Calculated properties

| compound | space group | case | method | remark | result |
|---|---|---|---|---|---|
| RuRh2Co2 | P3m1 | Fe substituting for Co (next to 12 Co), 25% Fe | PBEsol+SOC | - | N(E) within ~0.4 eV of EF 1.357 states/eV per atom; total spin magnetic moment of the cell 7.509 Bohr magnetons; highest spin magnetic moment among all atomic sites 2.561 Bohr magnetons; highest atom-resolved orbital moment mL in absolute value 0.099 Bohr magnetons |
| Cl1 O1 Tl1 | - | Br substituting for Cl in a sheet, 1-in-8 replacement | HSE06 | doubtful | EA 6.1 eV |
| Fe1 Pt1 Ti2 | No. 123 | - | rev-vdW-DF2 | - | N(E) within ~0.2 eV of EF 0.962 states/eV per atom; average Fermi velocity 2.509 10⁵ m/s |
| H6 K2 Mn1 | No. 225 | - | PBEsol | - | compression modulus 16 GPa |
| GaAl5N6 | P3m1 | neutral N vacancy (site 6 of 6), 48-atom cell | PBEsol | doubtful | total spin magnetic moment of the cell 0.188 Bohr magnetons; highest spin magnetic moment among all atomic sites 0.011 Bohr magnetons |
| UPt3 | P63/mmc | (0001) surface, 5.0 Å film | HSE06 | - | magnetization M 0.5 μ_B/atom |
| Mn2 Ta3 W1 | No. 123 | - | MACE-MPA-0 (machine-learned potential) | - | G_Hill 105.2 GPa; E_VRH 280.4 GPa; elastic constant C11 453.6 GPa; elastic constant C12 188.7 GPa; elastic constant C13 192.9 GPa; elastic constant C33 453.9 GPa |
| Nb1 Pd8 Ti2 | No. 12 | - | MACE-MPA-0 (machine-learned potential) | - | G_Hill 59.56 GPa; E_VRH 159.7 GPa; Hill-averaged Poisson ratio 0.341; longitudinal sound speed in the polycrystalline material 4.951 km s⁻¹; transverse sound velocity vt of the polycrystalline aggregate 2.433 km s⁻¹; θD from elastic constants 325.5 K |
| B2 Ni3 Pt2 | No. 12 | - | OFR2 | - | calculated band-gap energy 0.0 eV |
| Ga1 H6 Na3 | No. 225 | - | PBEsol | - | calculated band-gap energy 0.5 eV |
| Mo2Rh4CoNi | Ima2 | - | PBEsol | - | heat of formation -0.2 eV atom⁻¹ |
| PbO2 | Pnma | (100) surface, 8.1 Å film | HSE06 | - | calculated minimum direct energy gap 1.054 eV |